We ran GGA-PBEsol on a cadmium-for-mercury substitution in AgHg₂GaTe₄ (I-42m) (site fraction 1/8) and found that its substitution energy is -0.45 eV.
When Ag substituting for Zn (site 6 of 6) in CuZn3InS5 (P1) (1 in 12) is calculated with r2SCAN+D4, the theoretical widest gap near the Fermi level is 1.416 eV and the theoretical gap between filled and empty levels is 0.000 eV.
When Sn substituting for Nb (site 2 of 2) in Nb2MoO8 (P1) (1 in 6) is calculated with r²SCAN, the net spin moment of the cell is 1 μB and the largest spin moment on one atom is 0.821 μB.
When neutral zinc on the iron site (14-fold site) in Fe₈Zn (I4/mmm) (Zn-rich case, periodic cell with 27 atoms) is calculated with GGA-PBEsol, the defect formation energy is -0.03 eV.
When a platinum-for-indium substitution in TiAl3-type Pd₃In (site fraction 1/8) is calculated with r²SCAN, the density of states within about 0.4 eV of the Fermi level is 0.696 states/eV per atom.
When a selenium-for-sulfur substitution in Y₈BTe₄S₃ (R-3m) (site fraction 1/6) is calculated with r2SCAN+SOC (remark: doubtful: it includes the strain energy of another functional's geometry), the substitution energy is 0.53 eV.
We ran r2SCAN+SOC on a lead-for-titanium substitution in Ti₂GaN (P6₃/mmc) (site fraction 1/16) and found that its substitution energy is 5.33 eV.
We ran GGA-PBEsol on P substituting for Si in a sheet of SiC (4.17% P) and found that its ionization potential is 3.22 eV.
We ran GGA-PBEsol on cinnabar cadmium telluride (P3₁21) and found that its lattice constant a is 4.519 Å and its lattice constant c is 10.28 Å.
When a titanium-for-cobalt substitution in C15 NbCo₂ (site fraction 1/16) is calculated with DFT-LDA, the substitution energy is -0.25 eV.
When an aluminum-for-vanadium substitution in trirutile Ta₂VO₆ (site fraction 1/4) is calculated with r²SCAN (remark: not the ground state), the substitution energy is -0.29 eV.
We ran TASK on MgPb₃S₃Se (Cm) and found that its mean electron mass is 0.28 electron masses.
We ran HSE06+D3 on a free-standing 2D crystal of Ag₂HfCl₆ (P-31m) (thickness of 2 layers) and found that its cleavage energy is 0.15 J/m².
When the (10-10) surface of Y2Pt4InGa (P-3m1) (11.5 Å film) is calculated with HSE (remark: doubtful: it includes the strain energy of another functional's geometry), the surface energy is 1.69 J/m².
When Ti₄AuZnC₂ (P-6m2) is calculated with PET-OMAD-S (machine-learned potential) (remark: without LO-TO splitting), the top optical phonon is 658 cm⁻¹.
When the (100) facet of RbK₂I₃ (Immm) (slab thickness = 10.0 Å) is calculated with HSE, the theoretical band gap is 4.39 eV.